{"compound": "Sr6YFeB6O18", "space_group": "R-3", "system": "at T = 600 K", "method": "r²SCAN+U", "third- to second-order force ratio F3/F2 in percent at classical thermal displacements": 19, "Γ_4ph as a percentage of Γ_total for heat-carrying phonons": 17, "percent of lattice heat conduction due to interband phonon tunneling": 45}
{"compound": "AlSr2O3F", "space_group": "P4/nmm", "system": "at T = 600 K", "method": "r2SCAN", "third- to second-order force ratio F3/F2 in percent at classical thermal displacements": 19, "Γ_4ph as a percentage of Γ_total for heat-carrying phonons": 14, "percent of lattice heat conduction due to interband phonon tunneling": 15}
{"compound": "molybdic oxide", "space_group": "Pna21", "system": "at T = 600 K", "method": "r2SCAN", "third- to second-order force ratio F3/F2 in percent at classical thermal displacements": 19, "Γ_4ph as a percentage of Γ_total for heat-carrying phonons": 21, "percent of lattice heat conduction due to interband phonon tunneling": 27}
{"compound": "GaBiTeO6", "space_group": "P312", "system": "at T = 600 K", "method": "r2SCAN", "third- to second-order force ratio F3/F2 in percent at classical thermal displacements": 18, "Γ_4ph as a percentage of Γ_total for heat-carrying phonons": 14, "percent of lattice heat conduction due to interband phonon tunneling": 15}
{"compound": "Co3C2O10Se2", "space_group": "C2/m", "system": "at T = 300 K", "method": "r²SCAN+U", "third- to second-order force ratio F3/F2 in percent at classical thermal displacements": 14, "Γ_4ph as a percentage of Γ_total for heat-carrying phonons": 14, "percent of lattice heat conduction due to interband phonon tunneling": 9}
{"compound": "Mg3SeO6", "space_group": "R-3", "system": "at T = 600 K", "method": "r2SCAN", "third- to second-order force ratio F3/F2 in percent at classical thermal displacements": 16, "Γ_4ph as a percentage of Γ_total for heat-carrying phonons": 8, "percent of lattice heat conduction due to interband phonon tunneling": 15}
{"compound": "WAl4", "space_group": "Cm", "system": "at 300 K", "method": "r2SCAN", "third- to second-order force ratio F3/F2 in percent at classical thermal displacements": 14, "Γ_4ph as a percentage of Γ_total for heat-carrying phonons": 4, "percent of lattice heat conduction due to interband phonon tunneling": 7}
{"compound": "Al2Ca3As4", "space_group": "C2/c", "system": "at T = 600 K", "method": "r2SCAN", "third- to second-order force ratio F3/F2 in percent at classical thermal displacements": 26, "Γ_4ph as a percentage of Γ_total for heat-carrying phonons": 26, "percent of lattice heat conduction due to interband phonon tunneling": 28}